Within r2SCAN+SOC, holes in Ba2HfSe4 (I4/mmm) (remark: The undoped crystal's own electrons and holes change the coefficient by 10 μV/K or more up to 10¹⁸ per cm³ at 600 K and up to 10¹⁹ at 900 K, and the second set's often at heavier doping and lower temperature too. Those values, of which some even have their sign reversed, hang on the gap, and on giving electrons and holes the same relaxation time. r2SCAN usually makes a gap too narrow. HSE06 gives these bands a gap of 1.12 eV) is found to have a thermoelectric power at 600 K and a carrier density of 1e+18 cm⁻³ of 685 uV/K, a thermoelectric power at 600 K and a carrier density of 1e+19 cm⁻³ of 505 uV/K, a thermoelectric power at 600 K and a carrier density of 1e+20 cm⁻³ of 310 uV/K and a thermoelectric power at 600 K and a carrier density of 1e+21 cm⁻³ of 137 uV/K.

Within HSE06+SOC, electrons in CaTiO3 (Imma) is found to have a thermoelectric power at 600 K and a carrier density of 1e+18 cm⁻³ of -686 uV/K, a thermoelectric power at 600 K and a carrier density of 1e+19 cm⁻³ of -488 uV/K, a thermoelectric power at 600 K and a carrier density of 1e+20 cm⁻³ of -298 uV/K and a thermoelectric power at 600 K and a carrier density of 1e+21 cm⁻³ of -142 uV/K.

Electrons in Ba2Lu2O5 (P4/mmm) was studied in r2SCAN+SOC, where its thermoelectric power at 600 K and a carrier density of 1e+18 cm⁻³ equals -537 uV/K, its thermoelectric power at 600 K and a carrier density of 1e+19 cm⁻³ equals -340 uV/K, its thermoelectric power at 600 K and a carrier density of 1e+20 cm⁻³ equals -158 uV/K and its thermoelectric power at 600 K and a carrier density of 1e+21 cm⁻³ equals -45 uV/K.

Within HSE06+SOC, electrons in CaAl2C2 (P-3m1) is found to have a thermoelectric power at 600 K and a carrier density of 1e+18 cm⁻³ of -607 uV/K, a thermoelectric power at 600 K and a carrier density of 1e+19 cm⁻³ of -410 uV/K, a thermoelectric power at 600 K and a carrier density of 1e+20 cm⁻³ of -218 uV/K and a thermoelectric power at 600 K and a carrier density of 1e+21 cm⁻³ of -67 uV/K.

Within HSE06+SOC, conduction-band electrons in Ta2NbO7F (Cmmm) is found to have a thermoelectric power at 600 K and a carrier density of 1e+18 cm⁻³ of -586 uV/K, a thermoelectric power at 600 K and a carrier density of 1e+19 cm⁻³ of -391 uV/K, a thermoelectric power at 600 K and a carrier density of 1e+20 cm⁻³ of -211 uV/K and a thermoelectric power at 600 K and a carrier density of 1e+21 cm⁻³ of -61 uV/K.

Free holes in spinel Y2MgS4 was studied in r2SCAN+SOC, where its thermoelectric power at 600 K and a carrier density of 1e+18 cm⁻³ equals 710 uV/K, its thermoelectric power at 600 K and a carrier density of 1e+19 cm⁻³ equals 512 uV/K, its thermoelectric power at 600 K and a carrier density of 1e+20 cm⁻³ equals 318 uV/K and its thermoelectric power at 600 K and a carrier density of 1e+21 cm⁻³ equals 148 uV/K.

Conduction-band electrons in Li2C6H4O8S2·2H2O (P-1) was studied in r2SCAN+SOC (remark: The electrons are so heavy that they may hop rather than move in bands, which the calculation assumes), where its thermoelectric power at 600 K and a carrier density of 1e+18 cm⁻³ equals -742 uV/K, its thermoelectric power at 600 K and a carrier density of 1e+19 cm⁻³ equals -543 uV/K, its thermoelectric power at 600 K and a carrier density of 1e+20 cm⁻³ equals -344 uV/K and its thermoelectric power at 600 K and a carrier density of 1e+21 cm⁻³ equals -140 uV/K.

Within HSE06+SOC, conduction-band electrons in cubic antiperovskite Ca3BiN is found to have a thermoelectric power at 600 K and a carrier density of 1e+18 cm⁻³ of -495 uV/K, a thermoelectric power at 600 K and a carrier density of 1e+19 cm⁻³ of -304 uV/K and a thermoelectric power at 600 K and a carrier density of 1e+20 cm⁻³ of -136 uV/K.

Within r2SCAN+SOC, holes in LaZr3F15 (R3m) (remark: The holes are so heavy that they may hop rather than move in bands, which the calculation assumes) is found to have a thermoelectric power at 600 K and a carrier density of 1e+18 cm⁻³ of 813 uV/K, a thermoelectric power at 600 K and a carrier density of 1e+19 cm⁻³ of 615 uV/K, a thermoelectric power at 600 K and a carrier density of 1e+20 cm⁻³ of 416 uV/K and a thermoelectric power at 600 K and a carrier density of 1e+21 cm⁻³ of 218 uV/K.

Conduction-band electrons in hexagonal LaCl3 was studied in r2SCAN+SOC (remark: The electrons are so heavy that they may hop rather than move in bands, which the calculation assumes), where its thermoelectric power at 600 K and a carrier density of 1e+18 cm⁻³ equals -918 uV/K, its thermoelectric power at 600 K and a carrier density of 1e+19 cm⁻³ equals -719 uV/K, its thermoelectric power at 600 K and a carrier density of 1e+20 cm⁻³ equals -521 uV/K and its thermoelectric power at 600 K and a carrier density of 1e+21 cm⁻³ equals -322 uV/K.

Within r2SCAN+SOC, conduction-band electrons in fluorapatite (Ca5(PO4)3F) is found to have a thermoelectric power at 600 K and a carrier density of 1e+18 cm⁻³ of -504 uV/K, a thermoelectric power at 600 K and a carrier density of 1e+19 cm⁻³ of -308 uV/K, a thermoelectric power at 600 K and a carrier density of 1e+20 cm⁻³ of -131 uV/K and a thermoelectric power at 600 K and a carrier density of 1e+21 cm⁻³ of -30 uV/K.

Within r2SCAN+SOC, conduction-band electrons in Na3BiO(OH)4·2H2O (P-1) is found to have a thermoelectric power at 600 K and a carrier density of 1e+18 cm⁻³ of -689 uV/K, a thermoelectric power at 600 K and a carrier density of 1e+19 cm⁻³ of -490 uV/K, a thermoelectric power at 600 K and a carrier density of 1e+20 cm⁻³ of -292 uV/K and a thermoelectric power at 600 K and a carrier density of 1e+21 cm⁻³ of -91 uV/K.

Conduction-band electrons in GaAlN2 (Pmc21) was studied in r2SCAN+SOC, where its thermoelectric power at 600 K and a carrier density of 1e+18 cm⁻³ equals -410 uV/K, its thermoelectric power at 600 K and a carrier density of 1e+19 cm⁻³ equals -219 uV/K and its thermoelectric power at 600 K and a carrier density of 1e+20 cm⁻³ equals -74 uV/K.

Within HSE06+SOC, free holes in stannite Cu2HgGeS4 is found to have a thermoelectric power at 600 K and a carrier density of 1e+18 cm⁻³ of 659 uV/K, a thermoelectric power at 600 K and a carrier density of 1e+19 cm⁻³ of 462 uV/K, a thermoelectric power at 600 K and a carrier density of 1e+20 cm⁻³ of 275 uV/K and a thermoelectric power at 600 K and a carrier density of 1e+21 cm⁻³ of 117 uV/K.

Conduction-band electrons in NASICON NaZr2(PO4)3 was studied in r2SCAN+SOC (remark: The electrons are so heavy that they may hop rather than move in bands, which the calculation assumes), where its thermoelectric power at 600 K and a carrier density of 1e+18 cm⁻³ equals -771 uV/K, its thermoelectric power at 600 K and a carrier density of 1e+19 cm⁻³ equals -573 uV/K, its thermoelectric power at 600 K and a carrier density of 1e+20 cm⁻³ equals -374 uV/K and its thermoelectric power at 600 K and a carrier density of 1e+21 cm⁻³ equals -176 uV/K.

Within HSE06+SOC, free holes in antiperovskite Rb3AuO is found to have a thermoelectric power at 600 K and a carrier density of 1e+18 cm⁻³ of 811 uV/K, a thermoelectric power at 600 K and a carrier density of 1e+19 cm⁻³ of 618 uV/K, a thermoelectric power at 600 K and a carrier density of 1e+20 cm⁻³ of 420 uV/K and a thermoelectric power at 600 K and a carrier density of 1e+21 cm⁻³ of 225 uV/K.

Within r2SCAN+SOC, free holes in Zr2TiSe6 (C2/m) (remark: The undoped crystal's own electrons and holes change the coefficient by 10 μV/K or more up to 10¹⁹ per cm³ at 300 K, up to 10²⁰ at 600 K and up to 10²⁰ at 900 K, and the second set's often at heavier doping and lower temperature too. Those values hang on the gap, and on giving electrons and holes the same relaxation time. r2SCAN usually makes a gap too narrow. HSE06 gives these bands a gap of 0.47 eV) is found to have a thermoelectric power at 600 K and a carrier density of 1e+18 cm⁻³ of 54 uV/K, a thermoelectric power at 600 K and a carrier density of 1e+19 cm⁻³ of 86 uV/K, a thermoelectric power at 600 K and a carrier density of 1e+20 cm⁻³ of 157 uV/K and a thermoelectric power at 600 K and a carrier density of 1e+21 cm⁻³ of 60 uV/K.

Within r2SCAN+SOC, free holes in TbCoSi3 (I4mm) (remark: The undoped crystal's own electrons and holes change the coefficient by 10 μV/K or more up to 10²¹ per cm³ at 300 K, up to 10²¹ at 600 K and up to 10²¹ at 900 K, and the second set's often at heavier doping and lower temperature too. Those values, of which some even have their sign reversed, hang on the overlap, and on giving electrons and holes the same relaxation time) is found to have a thermoelectric power at 600 K and a carrier density of 1e+18 cm⁻³ of 0 uV/K, a thermoelectric power at 600 K and a carrier density of 1e+19 cm⁻³ of 0 uV/K, a thermoelectric power at 600 K and a carrier density of 1e+20 cm⁻³ of 0 uV/K and a thermoelectric power at 600 K and a carrier density of 1e+21 cm⁻³ of 2 uV/K.

Within r2SCAN+SOC, holes in CsCa(NO2)3 (R3) (remark: The holes are so heavy that they may hop rather than move in bands, which the calculation assumes) is found to have a thermoelectric power at 600 K and a carrier density of 1e+18 cm⁻³ of 835 uV/K, a thermoelectric power at 600 K and a carrier density of 1e+19 cm⁻³ of 637 uV/K, a thermoelectric power at 600 K and a carrier density of 1e+20 cm⁻³ of 438 uV/K and a thermoelectric power at 600 K and a carrier density of 1e+21 cm⁻³ of 239 uV/K.

Within r2SCAN+SOC, free holes in LiOH·H2O (C2/m) is found to have a thermoelectric power at 600 K and a carrier density of 1e+18 cm⁻³ of 848 uV/K, a thermoelectric power at 600 K and a carrier density of 1e+19 cm⁻³ of 650 uV/K, a thermoelectric power at 600 K and a carrier density of 1e+20 cm⁻³ of 452 uV/K and a thermoelectric power at 600 K and a carrier density of 1e+21 cm⁻³ of 256 uV/K.

Free holes in KNdTe2 (R-3m) was studied in r2SCAN+SOC, where its thermoelectric power at 600 K and a carrier density of 1e+18 cm⁻³ equals 506 uV/K, its thermoelectric power at 600 K and a carrier density of 1e+19 cm⁻³ equals 312 uV/K, its thermoelectric power at 600 K and a carrier density of 1e+20 cm⁻³ equals 147 uV/K and its thermoelectric power at 600 K and a carrier density of 1e+21 cm⁻³ equals 55 uV/K.

Free holes in GeSiO4 (P3121) was studied in HSE06+SOC (remark: The holes are so heavy that they may hop rather than move in bands, which the calculation assumes), where its thermoelectric power at 600 K and a carrier density of 1e+18 cm⁻³ equals 842 uV/K, its thermoelectric power at 600 K and a carrier density of 1e+19 cm⁻³ equals 644 uV/K, its thermoelectric power at 600 K and a carrier density of 1e+20 cm⁻³ equals 446 uV/K and its thermoelectric power at 600 K and a carrier density of 1e+21 cm⁻³ equals 247 uV/K.

Within r2SCAN+SOC, electrons in TlAlMo2O8 (P-3m1) is found to have a thermoelectric power at 600 K and a carrier density of 1e+18 cm⁻³ of -822 uV/K, a thermoelectric power at 600 K and a carrier density of 1e+19 cm⁻³ of -624 uV/K, a thermoelectric power at 600 K and a carrier density of 1e+20 cm⁻³ of -426 uV/K and a thermoelectric power at 600 K and a carrier density of 1e+21 cm⁻³ of -226 uV/K.

Within HSE06+SOC, free holes in Tl2Hg2PdCl8 (C2/m) is found to have a thermoelectric power at 600 K and a carrier density of 1e+18 cm⁻³ of 669 uV/K, a thermoelectric power at 600 K and a carrier density of 1e+19 cm⁻³ of 471 uV/K, a thermoelectric power at 600 K and a carrier density of 1e+20 cm⁻³ of 272 uV/K and a thermoelectric power at 600 K and a carrier density of 1e+21 cm⁻³ of 81 uV/K.